First-principles data

Task: estimate the SevenNet-l3i5 (machine-learned potential) result for Be3MgSeTe3 [R3m] (remark: without LO-TO splitting).
Answer: ω_max(Γ) 464 cm⁻¹

Task: estimate the r2SCAN result for In2Ga4P3As3 [No. 156] (remark: without LO-TO splitting).
Answer: ω_max(Γ) 372 cm⁻¹

Q: What does PBEsol give for the barium strontium oxide Ba3Sr4O7 [No. 71] (-2.4% axial strain in the [001] direction) (remark: without LO-TO splitting)?
A: The ω_max(Γ) is 437 cm⁻¹.

Q: What does PBEsol give for the barium zinc germanide BaZnGe [No. 194] (remark: without LO-TO splitting)?
A: The ω_max(Γ) is 193 cm⁻¹.